Calculated properties

Formula & Symmetry & observed & Method & Result \\
\hline
AlB2-type uranium disilicide & - & density = 9.25 g/cm³ (β, hexagonal, theoretical density) & DFT (r2SCAN) & crystal density 8.83 g/cm3; E$_{coh}$ per atom 5.35 eV per atom; DOS(E$_F$) 0.67 per eV per atom \\
BaTiF6 & P42/mcm & - & DFT (r2SCAN) & enthalpy of formation -3.93 eV per atom \\
Cs3NaSe & Pm-3m & - & DFT-PBE & calculated bandgap 0.38 eV \\
MnTiO2F2 & I41md & - & r²SCAN+U & crystal density 4.13 g/cm3 \\
Pb$_2$HgCl$_6$ & Pmc2$_1$ & - & hybrid DFT (HSE06) & calculated bandgap 3.40 eV \\
BeCN2 & Cm & - & r²SCAN, on the structure from r²SCAN+rVV10 & high-frequency dielectric constant calculated with r2SCAN 3.52 \\
phosphorus pentachloride & Cmm2 & - & r²SCAN+D4 & volume per atom 28.7 Å3/atom \\
barium thorate & Imma & - & r²SCANh & calculated bandgap 5.02 eV \\